DFT results

[Boltzmann equation in r2SCAN+rVV10] LiSi3As3 in C2/m, temperature: 300: orientation-averaged phonon thermal conductivity at room temperature from r²SCAN Boltzmann transport calculations = 9.14 W/m-K, minimum over directions of the lattice thermal conductivity (LTC) at room temperature using r²SCAN with a dispersion correction = 2.09 W/m-K, κL,max/κL,min (r2SCAN+vdW, 300 K) = 9.3, mean relative phonon linewidth at room temperature (dispersion-corrected r2SCAN) = 1.6 %, off-diagonal share of the lattice thermal conductivity at room temperature from r2SCAN Boltzmann transport = 1.16 %
[Boltzmann equation in r2SCAN+rVV10] indium monoarsenide (InAs) in Pbam, temperature: 300, grain: 50: orientation-averaged phonon thermal conductivity at room temperature from r²SCAN Boltzmann transport calculations = 9.61 W/m-K, minimum principal component of κph(300 K) from the BTE at the r²SCAN level = 7.26 W/m-K, ratio of largest to smallest principal lattice thermal conductivity at room temperature from the phonon Boltzmann equation at the r²SCAN level = 1.70, mean relative spectral width of the phonon modes at room temperature from Boltzmann transport theory at the r²SCAN level = 1.07 %, off-diagonal share of the lattice thermal conductivity at room temperature from r2SCAN Boltzmann transport = 2.53 %, r²SCAN+rVV10 κl,avg at room temperature and grain size d = 50 nm = 3.3 W/m-K [experiment: InAs (zincblende, F-43m): thermal conductivity = 0.27 W/(cm K), or 27 W/(m K)]
[Boltzmann equation in r2SCAN] sulvanite-type copper vanadium telluride in P-43m, temperature: 300: orientation-averaged phonon thermal conductivity at room temperature from r²SCAN Boltzmann transport calculations = 6.44 W/m-K, minimum principal component of κph(300 K) from the BTE at the r²SCAN level = 6.44 W/m-K, ratio of largest to smallest principal lattice thermal conductivity at room temperature from the phonon Boltzmann equation at the r²SCAN level = 1.00, mean relative spectral width of the phonon modes at room temperature from Boltzmann transport theory at the r²SCAN level = 0.79 %, off-diagonal share of the lattice thermal conductivity at room temperature from r2SCAN Boltzmann transport = 0.78 %
[Boltzmann equation in r2SCAN] BCT-zinc monoxide, temperature: 300: orientation-averaged phonon thermal conductivity at room temperature from r²SCAN Boltzmann transport calculations = 25.79 W/m-K, minimum principal component of κph(300 K) from the BTE at the r²SCAN level = 24.26 W/m-K, ratio of largest to smallest principal lattice thermal conductivity at room temperature from the phonon Boltzmann equation at the r²SCAN level = 1.19, mean relative spectral width of the phonon modes at room temperature from Boltzmann transport theory at the r²SCAN level = 1.55 %, off-diagonal share of the lattice thermal conductivity at room temperature from r2SCAN Boltzmann transport = 0.76 % [experiment: ZnO (wurtzite, P63mc): thermal conductivity = 0.54 W/(cm K) (300 K)]